Relaxed structures from a DFT study of Si on Ga's site near the interface of amorphous HfO2 on amorphous InGa3Zn2O8

They can include metastable forms and reference structures, such as a clean host or a free molecule. Learned potentials proposed many of the starting structures, and made any amorphous part.

A periodic cell (Ga29Hf40In10O160SiZn20, net moment 1 μB), relaxed in r2SCAN:
260
Lattice="11 0 0 0 11 0 0 0 25.96" pbc="T T T"
O 6.252 8.374 0.011
Ga 0.892 4.863 0.176
O 0.631 1.3 0.377
O 0.755 8.048 0.646
Si 1.85 9.263 0.602
O 4.36 10.989 0.687
O 4.503 5.787 0.762
O 10.328 5.886 0.948
O 3.332 8.523 0.913
Zn 4.786 1.91 0.989
In 9.741 2.442 1.099
O 7.626 9.969 1.323
Zn 7.258 0.879 1.708
O 1.845 5.496 1.682
O 7.189 5.872 1.703
Zn 7.071 7.959 1.79
In 9.709 9.839 1.812
O 1.262 10.251 1.802
Ga 1.444 1.282 2.095
O 6.242 2.64 2.126
Zn 5.73 4.583 2.124
Ga 4.532 9.816 2.141
O 3.183 2.023 2.171
Ga 0.508 6.749 2.261
O 9.077 7.791 2.277
O 0.602 3.02 2.373
O 9.348 0.855 2.453
In 3.462 6.753 2.514
O 8.893 3.718 2.552
Ga 8.885 5.594 2.551
Zn 2.649 3.83 2.714
O 5.215 8.092 2.836
O 5.776 0.097 3.015
O 1.676 7.849 3.131
O 4.253 4.893 3.391
O 3.377 10.143 3.539
Zn 7.566 2.831 3.649
O 10.581 5.78 3.556
Zn 4.064 1.016 3.733
Ga 1.52 9.654 3.734
Ga 0.182 4.057 3.885
O 10.367 9.639 3.896
O 1.185 0.702 3.97
O 8.157 6.08 4.269
In 10.104 0.794 4.497
In 9.103 7.955 4.471
Ga 6.77 10.665 4.482
O 1.909 4.283 4.555
O 7.132 8.891 4.632
Ga 5.469 7.907 4.707
O 8.035 1.005 4.923
O 3.452 6.901 4.865
O 10.261 2.952 5.027
O 6.583 3.577 5.075
Ga 3.476 5.049 5.185
O 3.667 1.985 5.276
Ga 7.21 5.199 5.541
O 1.626 9.317 5.594
O 5.886 6.446 5.703
O 5.895 0.243 5.99
In 1.903 1.205 6.015
Ga 2.776 8.033 6.138
Zn 5.067 2.899 6.182
O 4.594 8.695 6.334
O 9.754 7.904 6.439
O 10.835 0.318 6.528
Zn 0.038 9.306 6.713
Ga 7.485 1.122 6.778
Ga 10.462 3.398 6.804
O 4.088 4.532 6.856
Ga 4.762 10.38 7.124
O 1.07 2.641 7.31
O 7.939 5.196 7.259
O 10.546 5.153 7.28
O 3.048 0.005 7.402
Zn 5.671 7.227 7.415
O 6.326 2.333 7.572
O 9.106 2.311 7.568
Ga 9.129 6.62 7.611
O 2.046 7.447 7.721
O 8.342 10.753 7.777
Ga 9.958 0.626 8.216
O 7.42 7.652 8.227
Zn 0.94 5.886 8.273
O 5.797 10.41 8.627
In 7.707 3.614 8.672
O 0.396 9.846 8.668
Ga 4.218 4.663 8.793
O 4.562 6.652 8.889
Ga 7.464 9.425 8.857
Ga 2.215 10.34 8.914
Zn 1.777 2.655 9.022
Zn 5.479 1.532 9.178
O 3.781 2.862 9.155
O 10.216 6.91 9.203
Ga 2.867 7.393 9.46
O 6.025 4.616 9.615
O 2.378 5.471 9.605
O 3.481 9.179 9.588
O 1.965 0.777 9.99
Ga 10.727 8.7 10.018
O 9.924 1.021 10.056
O 7.193 2.046 10.078
O 8.956 9.342 10.137
In 6.342 6.645 10.192
O 8.879 4.163 10.449
O 6.439 8.832 10.492
O 1.349 7.854 10.607
Ga 9.572 5.878 10.669
Ga 4.884 9.894 10.684
O 4.868 0.716 10.802
O 1.137 3.148 10.765
Ga 8.311 0.924 11.014
Zn 0.5 0.46 11.16
In 3.333 2.003 11.209
O 8.168 6.864 11.194
Ga 1.85 4.813 11.408
Zn 7.206 3.471 11.532
O 3.548 4.035 11.692
O 10.987 5.338 11.693
Ga 7.965 8.803 11.694
O 5.087 6.699 11.87
O 0.093 9.62 11.868
In 10.262 3.144 12
O 7.705 10.678 12.223
O 4.524 9.384 12.402
O 8.335 2.103 12.506
Ga 4.744 5.075 12.519
Ga 1.144 8.06 12.499
O 10.983 1.307 12.845
O 2.115 6.343 12.83
O 2.822 0.958 12.941
O 6.243 4.131 12.98
Zn 5.694 8.067 13.195
O 1.302 3.747 13.34
O 10.598 7.426 13.419
O 7.595 8.248 13.39
Zn 10.357 10.413 13.469
Zn 3.458 10.234 13.638
O 9.718 4.194 13.809
Hf 0.248 5.532 13.866
Hf 7.416 0.811 14.079
Hf 1.571 1.972 14.095
O 2.114 8.633 14.071
O 4.293 5.246 14.37
Zn 8.928 7.47 14.532
O 5.731 2.025 14.699
Hf 3.176 6.925 14.705
O 8.909 10.675 14.745
Hf 5.725 4.016 15.035
O 4.916 7.945 14.975
O 0.499 10.757 15.068
O 8.477 2.139 15.34
O 6.114 10.617 15.277
O 1.656 5.676 15.369
O 3.05 2.468 15.499
O 3.291 10.591 15.539
O 7.312 5.067 15.594
O 10.064 5.96 15.616
O 0.431 2.157 15.777
Hf 9.118 4.098 15.794
Hf 9.938 0.841 16.111
Hf 4.598 0.996 16.103
Hf 1.567 9.456 16.147
O 7.941 7.883 16.154
Hf 6.158 8.86 16.418
O 2.7 7.668 16.608
O 10.989 8.109 16.713
O 5.404 3.935 17.03
O 10.945 4.109 17.044
Hf 0.673 6.205 17.074
Hf 1.829 2.988 17.151
O 10.09 10.378 17.514
O 5.935 1.198 17.616
O 5.469 7.175 17.555
O 8.43 4.26 17.717
Hf 9.124 8.488 17.733
Hf 6.836 5.616 17.796
O 9.51 1.819 17.899
O 3.486 1.866 17.892
O 4.929 9.698 17.939
O 7.476 9.687 17.905
O 2.129 10.098 17.901
O 2.17 4.821 18.021
Hf 3.679 8.066 18.432
O 1.039 1.804 18.586
O 8.232 6.836 18.677
Hf 5.265 2.838 18.799
Hf 10.044 3.632 18.89
O 10.746 5.75 18.909
O 1.645 7.504 18.987
Hf 6.373 10.919 19.204
Hf 10.03 0.398 19.27
Hf 2.646 0.5 19.313
O 6.056 4.768 19.422
O 10.125 8.43 19.54
O 3.822 6.442 19.678
O 6.897 2.093 19.797
Hf 1.763 5.611 19.922
O 4.605 0.919 20.003
O 3.227 9.403 20.099
O 8.312 10.799 20.121
O 0.752 10.788 20.183
O 0.709 3.892 20.349
O 8.841 4.515 20.259
O 4.168 3.427 20.431
Hf 9.448 6.493 20.432
O 9.829 2.069 20.477
Hf 0.961 8.766 20.495
O 6.099 9.726 20.932
O 2.345 1.589 21.155
Hf 4.726 5.308 21.168
Hf 7.609 3.241 21.279
O 0.394 6.794 21.265
O 8.025 7.673 21.308
Hf 0.538 2.274 21.528
O 2.641 5.589 21.753
Hf 8.043 9.613 21.798
Hf 4.338 9.03 21.872
O 10.193 9.509 21.895
Hf 4.204 1.972 21.986
O 6.617 4.879 21.987
O 5.277 7.163 22.017
O 2.25 8.454 22.17
O 6.219 2.118 22.5
O 9.119 5.703 22.463
O 4.207 10.943 22.543
O 8.69 2.803 22.947
O 4.204 3.926 22.903
Hf 7.221 6.659 22.936
O 0.445 3.442 23.136
Hf 1.609 6.766 23.069
O 0.453 0.877 23.272
O 7.187 8.682 23.502
O 8.611 10.757 23.498
Hf 10.564 10.146 23.709
Hf 9.644 4.384 23.873
O 0.219 8.197 23.894
O 4.276 8.9 24.02
O 3.131 1.639 24.089
Hf 7.109 2.193 24.394
O 3.087 6.351 24.402
O 0.305 5.79 24.499
O 5.776 5.956 24.473
Hf 3.957 10.827 24.599
O 6.051 0.294 24.669
Hf 1.253 2.19 24.674
O 8.484 6.561 24.73
Hf 4.142 4.471 24.766
O 8.02 3.928 25.057
Hf 7.453 9.939 25.161
O 1.996 10.081 25.177
O 5.423 3.001 25.382
Hf 4.606 7.428 25.378
Hf 10.18 7.367 25.394
O 10.671 3.515 25.545
O 2.335 3.82 25.464
O 9.578 9.405 25.543
Zn 7.194 5.479 25.81
O 8.2 1.267 25.875

A periodic cell (Ga29Hf40In10O160SiZn20, charge +1), relaxed in r2SCAN:
260
Lattice="11 0 0 0 11 0 0 0 25.96" pbc="T T T"
O 6.183 8.325 0.024
Ga 0.864 4.866 0.165
O 0.689 1.304 0.45
Si 2.595 9.779 0.636
O 4.506 5.744 0.705
O 3.084 8.218 0.65
O 4.127 10.514 0.816
O 10.257 5.826 0.914
Zn 4.839 2.187 1.017
In 9.847 2.414 1.138
O 0.053 8.297 1.124
O 7.575 9.973 1.298
O 1.778 5.559 1.647
Zn 7.383 0.906 1.676
O 7.189 5.721 1.675
Zn 6.962 7.779 1.731
In 9.619 9.658 1.885
O 1.697 10.324 1.878
Ga 1.527 1.271 2.144
O 6.346 2.667 2.149
O 3.308 1.999 2.172
Zn 5.719 4.589 2.17
Ga 0.509 6.881 2.277
O 9.42 0.78 2.441
O 0.721 3.012 2.432
In 3.452 6.723 2.356
O 8.757 7.688 2.43
Ga 4.859 9.811 2.382
Ga 8.915 5.625 2.523
O 9.066 3.712 2.639
Zn 2.604 3.845 2.736
O 5.209 8.009 2.835
O 5.923 0.196 3.048
O 1.83 7.857 3.151
O 4.21 4.901 3.375
O 10.607 5.866 3.542
Zn 7.659 2.891 3.678
Ga 1.824 9.637 3.739
Zn 4.176 1.075 3.789
O 3.67 10.111 3.781
Ga 0.117 4.1 3.869
O 1.244 0.609 3.997
O 10.122 9.587 3.999
O 8.203 5.915 4.334
In 10.123 0.708 4.484
O 1.862 4.343 4.571
In 8.923 7.887 4.552
Ga 6.819 10.665 4.572
O 6.979 8.874 4.721
Ga 5.331 7.854 4.766
O 3.502 6.917 4.934
O 8.073 0.994 4.973
O 10.317 2.901 5.027
O 6.57 3.518 5.09
Ga 3.439 5.057 5.192
O 3.629 2.049 5.275
Ga 7.184 5.137 5.593
O 1.628 9.278 5.582
O 5.92 6.434 5.74
O 5.868 0.295 6.007
In 1.894 1.209 6.022
Zn 5.047 2.893 6.227
Ga 2.759 8.011 6.208
O 4.566 8.674 6.436
O 10.847 0.298 6.525
O 9.702 7.874 6.475
Zn 10.99 9.282 6.625
Ga 7.503 1.151 6.811
Ga 10.459 3.366 6.8
O 4.076 4.538 6.859
Ga 4.758 10.383 7.137
O 1.062 2.618 7.324
O 10.524 5.111 7.317
O 7.92 5.167 7.307
O 3.035 0.005 7.389
Zn 5.667 7.207 7.447
O 6.324 2.343 7.599
O 9.1 2.282 7.572
Ga 9.109 6.589 7.649
O 1.999 7.421 7.755
O 8.333 10.73 7.769
Ga 9.966 0.569 8.214
Zn 0.91 5.851 8.318
O 7.407 7.631 8.258
O 0.366 9.832 8.641
O 5.795 10.416 8.638
In 7.712 3.598 8.708
Ga 4.207 4.658 8.808
O 4.538 6.635 8.906
Ga 7.452 9.412 8.867
Ga 2.189 10.325 8.894
Zn 1.771 2.648 9.031
Zn 5.472 1.534 9.199
O 3.773 2.857 9.153
O 10.201 6.891 9.224
Ga 2.848 7.378 9.48
O 6.014 4.607 9.627
O 2.361 5.455 9.624
O 3.463 9.171 9.562
O 1.949 0.761 9.97
O 9.922 0.995 10.04
Ga 10.713 8.696 10.014
O 7.193 2.027 10.088
O 8.941 9.327 10.135
In 6.327 6.635 10.209
O 8.871 4.158 10.463
O 6.422 8.827 10.496
O 1.332 7.853 10.608
Ga 9.556 5.874 10.7
Ga 4.863 9.888 10.673
O 4.846 0.711 10.806
O 1.131 3.128 10.768
Ga 8.324 0.914 11.019
Zn 0.5 0.448 11.159
In 3.307 1.988 11.217
O 8.149 6.858 11.209
Ga 1.839 4.789 11.431
Zn 7.196 3.456 11.542
O 3.539 4.015 11.698
O 10.977 5.321 11.697
Ga 7.95 8.797 11.702
O 5.048 6.696 11.861
O 0.069 9.609 11.864
In 10.253 3.146 12.019
O 7.714 10.668 12.222
O 4.49 9.37 12.382
O 8.325 2.099 12.507
Ga 4.724 5.072 12.521
Ga 1.117 8.049 12.501
O 10.942 1.292 12.821
O 2.099 6.329 12.831
O 2.769 0.927 12.921
O 6.245 4.158 12.966
Zn 5.668 8.065 13.183
O 1.271 3.72 13.332
O 10.567 7.404 13.402
O 7.57 8.242 13.397
Zn 10.328 10.411 13.463
Zn 3.434 10.219 13.629
O 9.694 4.199 13.815
Hf 0.237 5.521 13.875
Hf 7.397 0.815 14.079
Hf 1.525 1.932 14.099
O 2.081 8.624 14.066
O 4.292 5.246 14.37
Zn 8.896 7.43 14.531
O 5.703 2.036 14.679
Hf 3.16 6.921 14.702
O 8.895 10.677 14.749
Hf 5.747 4.028 15.018
O 4.894 7.951 14.961
O 0.508 10.815 15.045
O 6.091 10.624 15.247
O 8.437 2.141 15.342
O 1.649 5.663 15.375
O 2.999 2.437 15.483
O 3.274 10.579 15.526
O 7.334 5.074 15.587
O 10.063 5.956 15.62
O 0.357 2.218 15.756
Hf 9.131 4.083 15.812
Hf 9.914 0.856 16.109
Hf 4.573 0.998 16.084
Hf 1.539 9.473 16.135
O 7.921 7.858 16.16
Hf 6.149 8.871 16.391
O 2.673 7.679 16.594
O 10.969 8.119 16.694
O 5.394 3.971 17
Hf 1.81 3.005 17.136
O 10.944 4.132 17.071
Hf 0.67 6.22 17.078
O 5.458 7.208 17.54
O 10.105 10.392 17.502
O 5.935 1.235 17.578
O 8.427 4.282 17.727
Hf 9.116 8.505 17.718
Hf 6.845 5.655 17.767
O 9.493 1.835 17.894
O 3.478 1.882 17.866
O 4.919 9.738 17.894
O 7.477 9.722 17.857
O 2.104 10.108 17.891
O 2.174 4.828 18.02
Hf 3.67 8.093 18.402
O 1.034 1.808 18.566
O 8.232 6.862 18.678
Hf 5.263 2.875 18.755
Hf 10.04 3.65 18.904
O 10.746 5.768 18.923
O 1.633 7.514 18.968
Hf 6.36 10.945 19.152
Hf 10.011 0.408 19.262
Hf 2.636 0.521 19.291
O 6.042 4.81 19.384
O 10.116 8.462 19.532
O 3.819 6.494 19.662
O 6.884 2.133 19.781
Hf 1.759 5.615 19.915
O 4.604 0.958 19.961
O 3.215 9.431 20.063
O 8.284 10.817 20.102
O 0.726 10.807 20.201
O 8.85 4.541 20.278
O 4.134 3.47 20.366
O 0.709 3.891 20.36
Hf 9.437 6.524 20.436
O 9.827 2.079 20.464
Hf 0.964 8.779 20.459
O 6.063 9.712 20.847
O 2.35 1.585 21.147
Hf 4.74 5.343 21.127
Hf 7.623 3.244 21.271
O 0.379 6.834 21.272
O 8.002 7.677 21.314
Hf 0.542 2.26 21.53
O 2.635 5.626 21.729
Hf 4.332 9.008 21.815
Hf 7.966 9.633 21.774
Hf 4.224 2.044 21.904
O 6.639 4.899 21.945
O 10.099 9.484 21.93
O 5.259 7.171 22.004
O 2.252 8.476 22.129
O 6.238 2.123 22.514
O 9.138 5.733 22.505
O 4.27 10.972 22.456
O 4.243 3.968 22.825
O 8.76 2.781 22.906
Hf 7.228 6.654 22.95
O 0.52 3.425 23.142
Hf 1.592 6.808 23.053
O 0.416 0.872 23.307
O 7.063 8.701 23.452
O 8.455 10.839 23.463
Hf 10.457 10.162 23.705
Hf 9.717 4.363 23.835
O 3.207 1.748 23.987
O 0.35 8.309 24.029
O 4.268 8.951 23.968
O 3.091 6.288 24.315
Hf 7.222 2.186 24.371
O 5.766 5.931 24.429
Hf 4.082 10.939 24.421
O 0.304 5.824 24.5
Hf 1.301 2.14 24.692
Hf 4.136 4.446 24.708
O 8.431 6.725 24.772
O 6.034 0.353 24.884
O 8.03 3.987 24.928
Hf 7.403 9.842 25.146
O 2.198 10.4 25.168
Hf 4.542 7.419 25.266
O 5.469 3.017 25.364
Hf 10.189 7.407 25.441
O 9.423 9.405 25.398
O 10.705 3.471 25.523
O 2.343 3.806 25.488
Zn 7.196 5.487 25.759
O 8.297 1.399 25.912

A periodic cell (Ga29Hf40In10O160SiZn20, charge +1), relaxed in r2SCAN:
260
Lattice="11 0 0 0 11 0 0 0 25.96" pbc="T T T"
O 6.231 8.38 0.027
Ga 0.888 4.866 0.171
O 0.623 1.299 0.392
Si 1.839 9.265 0.617
O 0.738 8.053 0.666
O 4.354 10.99 0.701
O 4.497 5.796 0.788
O 3.319 8.524 0.936
Zn 4.769 1.914 0.98
O 10.311 5.888 0.957
In 9.742 2.438 1.103
O 7.619 9.971 1.332
Zn 7.236 0.879 1.695
O 1.833 5.495 1.687
O 7.188 5.869 1.704
Zn 7.064 7.955 1.786
In 9.7 9.841 1.813
O 1.243 10.251 1.82
Ga 1.438 1.282 2.103
O 6.219 2.642 2.137
Zn 5.706 4.591 2.098
Ga 4.525 9.812 2.146
O 3.176 2.023 2.183
Ga 0.499 6.748 2.262
O 9.067 7.798 2.292
O 0.597 3.015 2.39
O 9.352 0.85 2.462
Ga 8.883 5.589 2.546
In 3.452 6.754 2.518
O 8.889 3.712 2.56
Zn 2.636 3.833 2.713
O 5.209 8.092 2.85
O 5.775 0.096 3.023
O 1.664 7.842 3.149
O 4.244 4.888 3.397
O 3.371 10.145 3.545
Zn 7.54 2.854 3.637
O 10.573 5.78 3.562
Zn 4.064 1.019 3.732
Ga 1.515 9.651 3.738
Ga 0.175 4.058 3.892
O 10.351 9.64 3.908
O 1.179 0.699 3.986
O 8.151 6.073 4.271
In 10.097 0.796 4.495
In 9.098 7.947 4.468
Ga 6.767 10.659 4.485
O 1.901 4.282 4.566
O 7.129 8.888 4.645
Ga 5.467 7.901 4.712
O 8.036 0.988 4.932
O 3.455 6.9 4.868
O 10.262 2.946 5.034
O 6.586 3.566 5.094
Ga 3.47 5.048 5.183
O 3.659 1.973 5.286
Ga 7.208 5.195 5.545
O 1.623 9.318 5.598
O 5.886 6.441 5.708
O 5.886 0.244 5.986
In 1.896 1.192 6.016
Ga 2.774 8.032 6.136
Zn 5.056 2.892 6.19
O 4.592 8.693 6.332
O 9.755 7.892 6.432
O 10.828 0.308 6.524
Zn 0.035 9.294 6.712
Ga 7.478 1.115 6.778
Ga 10.459 3.39 6.808
O 4.084 4.531 6.85
Ga 4.758 10.377 7.121
O 1.056 2.612 7.316
O 10.549 5.14 7.288
O 7.948 5.188 7.257
Zn 5.669 7.222 7.419
O 3.042 10.996 7.397
O 6.324 2.326 7.573
O 9.099 2.303 7.563
Ga 9.125 6.617 7.613
O 2.042 7.443 7.714
O 8.339 10.744 7.766
Ga 9.953 0.618 8.206
O 7.423 7.649 8.213
Zn 0.934 5.886 8.284
O 5.8 10.407 8.615
In 7.702 3.608 8.675
O 0.394 9.84 8.659
Ga 4.212 4.665 8.79
O 4.556 6.655 8.885
Ga 7.46 9.418 8.851
Ga 2.212 10.336 8.915
Zn 1.78 2.657 9.021
O 3.779 2.864 9.145
Zn 5.478 1.535 9.182
O 10.213 6.908 9.198
Ga 2.862 7.391 9.455
O 6.021 4.623 9.586
O 2.377 5.468 9.598
O 3.48 9.175 9.577
O 1.959 0.776 9.979
O 9.925 1.009 10.038
Ga 10.724 8.703 10.021
O 7.191 2.046 10.08
O 8.951 9.338 10.126
In 6.334 6.64 10.196
O 8.874 4.164 10.436
O 6.434 8.828 10.48
O 1.345 7.85 10.597
Ga 9.568 5.875 10.669
Ga 4.88 9.888 10.684
O 4.851 0.71 10.784
O 1.14 3.147 10.759
Ga 8.319 0.927 11.009
Zn 0.5 0.458 11.155
In 3.325 2.002 11.211
O 8.163 6.864 11.179
Ga 1.851 4.81 11.416
Zn 7.225 3.468 11.547
O 3.552 4.034 11.679
O 10.982 5.331 11.687
Ga 7.96 8.805 11.688
O 5.08 6.694 11.866
O 0.088 9.612 11.855
In 10.274 3.146 12.014
O 7.702 10.679 12.21
O 4.527 9.38 12.398
O 8.354 2.102 12.498
Ga 4.741 5.071 12.523
Ga 1.142 8.051 12.495
O 10.985 1.297 12.832
O 2.111 6.333 12.82
O 2.818 0.949 12.933
O 6.244 4.131 12.976
Zn 5.695 8.062 13.197
O 1.293 3.735 13.332
O 10.592 7.419 13.407
O 7.597 8.244 13.38
Zn 10.365 10.408 13.467
Zn 3.459 10.227 13.639
O 9.712 4.197 13.809
Hf 0.245 5.529 13.869
Hf 7.416 0.805 14.083
Hf 1.57 1.958 14.1
O 2.112 8.626 14.062
O 4.292 5.244 14.367
Zn 8.924 7.465 14.533
O 5.732 2.024 14.699
Hf 3.176 6.925 14.708
O 8.915 10.672 14.738
Hf 5.726 4.014 15.039
O 4.916 7.943 14.972
O 0.512 10.77 15.058
O 8.474 2.135 15.337
O 6.118 10.614 15.273
O 1.654 5.674 15.368
O 3.046 2.461 15.495
O 3.293 10.585 15.537
O 7.314 5.064 15.595
O 10.063 5.958 15.615
O 0.422 2.167 15.773
Hf 9.119 4.094 15.801
Hf 9.938 0.841 16.11
Hf 4.598 0.993 16.103
O 7.94 7.88 16.154
Hf 1.563 9.457 16.15
Hf 6.158 8.858 16.421
O 2.699 7.67 16.606
O 10.988 8.107 16.709
O 5.401 3.94 17.03
O 10.944 4.112 17.05
Hf 0.672 6.202 17.077
Hf 1.827 2.99 17.152
O 10.099 10.377 17.509
O 5.935 1.2 17.616
O 5.468 7.177 17.555
O 8.43 4.261 17.722
Hf 9.125 8.488 17.732
Hf 6.836 5.619 17.798
O 9.509 1.818 17.897
O 3.486 1.865 17.889
O 4.93 9.701 17.938
O 7.479 9.689 17.901
O 2.13 10.095 17.902
O 2.169 4.822 18.023
Hf 3.677 8.069 18.433
O 1.042 1.806 18.586
O 8.231 6.838 18.681
Hf 5.264 2.84 18.797
Hf 10.043 3.632 18.896
O 10.745 5.751 18.915
O 1.643 7.505 18.989
Hf 6.371 10.918 19.201
Hf 10.025 0.395 19.269
Hf 2.644 0.501 19.311
O 6.058 4.768 19.424
O 10.123 8.433 19.542
O 3.821 6.443 19.677
O 6.893 2.096 19.801
Hf 1.761 5.611 19.925
O 4.603 0.921 20.005
O 3.225 9.403 20.102
O 8.306 10.799 20.122
O 0.749 10.789 20.182
O 8.844 4.517 20.271
O 4.165 3.428 20.429
O 0.71 3.891 20.356
Hf 9.444 6.497 20.436
O 9.831 2.066 20.475
Hf 0.959 8.769 20.494
O 6.092 9.725 20.928
O 2.346 1.58 21.16
Hf 4.723 5.31 21.163
Hf 7.603 3.245 21.28
O 0.389 6.797 21.271
O 8.024 7.676 21.32
Hf 0.54 2.267 21.526
O 2.64 5.596 21.757
Hf 8.032 9.619 21.799
Hf 4.336 9.031 21.873
O 10.183 9.516 21.9
Hf 4.206 1.968 21.978
O 6.611 4.882 21.993
O 5.27 7.163 22.022
O 2.245 8.459 22.174
O 6.216 2.12 22.511
O 9.111 5.708 22.485
O 4.213 10.943 22.554
O 8.691 2.791 22.945
O 4.194 3.917 22.901
Hf 7.21 6.664 22.941
O 0.452 3.435 23.141
Hf 1.603 6.773 23.068
O 0.452 0.875 23.28
O 7.151 8.695 23.498
O 8.601 10.755 23.512
Hf 10.556 10.149 23.711
Hf 9.653 4.366 23.859
O 0.215 8.203 23.903
O 4.261 8.898 24.029
O 3.129 1.637 24.108
Hf 7.107 2.201 24.398
O 3.072 6.344 24.418
O 0.295 5.792 24.505
O 5.758 5.955 24.484
Hf 3.956 10.826 24.605
O 6.051 0.301 24.694
Hf 1.251 2.184 24.681
O 8.452 6.623 24.749
Hf 4.131 4.467 24.755
O 8.016 3.948 25.038
Hf 7.443 9.928 25.159
O 1.994 10.085 25.198
O 5.42 3.012 25.396
Hf 4.59 7.426 25.38
Hf 10.172 7.369 25.394
O 2.331 3.817 25.476
O 10.668 3.515 25.552
O 9.575 9.414 25.563
Zn 7.196 5.491 25.805
O 8.197 1.297 25.9
